Calculated properties

anisotropic Eliashberg theory in r2SCAN run on Sc3BN (I4mm) finished: superconducting temperature by anisotropic Eliashberg theory in r2SCAN = 11.6 K